formula, symmetry, system, theory, remark, result, expt.
cubic strontium cobalt hydride (Sr₂CoH₆), Fm3̄m, "(111)-oriented surface, 4.3-Å-thick slab", GGA-PBEsol, doubtful: it includes the strain energy of another functional's geometry, surface energy 0.59 J/m2, -
monoclinic zirconium trialuminide, C2/m, "hafnium-for-zirconium substitution (Hf_Zr), 1/8 substitution", AM05, -, density of states within about 0.4 eV of the Fermi level 0.267 states/eV per atom, -
(001) δ-hafnium nitride surface, -, 11.3-Å-thick slab, GGA-PBEsol, -, work function 2.34 eV, HfN (Fm-3m): work function = 3.7 eV
monoclinic cadmium mercury sulfide (CdHg₅S₆), Pm, "aluminum-for-mercury substitution (Al_Hg) (site 3 of 5), Al doping level: 10%", GGA-PBE, -, lattice constant a 7.273 Å; lattice constant b 4.228 Å; lattice constant c 10.34 Å; mean distance from the doped site to its 4 nearest neighbours 2.331 Å; change in volume per atom -0.982 %, -
hexagonal zirconium titanium silicide (Zr₃Ti₂Si₃), P6₃/mcm, "neutral native silicon interstitial (Siᵢ), 32-atom simulation cell", GGA-PBEsol, -, density of states within about 0.4 eV of the Fermi level 0.595 states/eV per atom, -
orthorhombic MnCu₂GeS₄, Pmn2₁, -, HSEsol, -, magnetic moment 0.62 μB/atom, -
(110) molybdenum surface, -, 6.7-Å-thick slab, LDA, doubtful: it includes the strain energy of another functional's geometry, surface energy 3.45 J/m2, "Mo (bcc, Im-3m): mean surface energy = 2.2 J/m²"
orthorhombic zirconium platinum silicide (ZrPtSi), Pnma, "(001)-oriented surface, 11.3-Å-thick slab", PW91, doubtful: it includes the strain energy of another functional's geometry, surface energy 2.23 J/m2, -
(100) orthorhombic Al₃Ga₂P₂As₃ surface, Imm2, 4.0-Å-thick slab, GGA-PBE, -, ionization potential 5.61 eV, -
orthorhombic palladium platinum sulfide (Pd₃PtS₄), Fmmm, -, r²SCAN, -, mean distance from Pd to its 4 nearest neighbours 2.331 Å, -
tetragonal Sb₂Ga₂YN₅, I4̄m2, -, GGA-PBEsol, -, volume 15.1 Å³/atom, -
tetragonal tin germanide (Sn₃Ge), P4̄m2, -, rVV10, -, volume 33.9 Å³/atom, -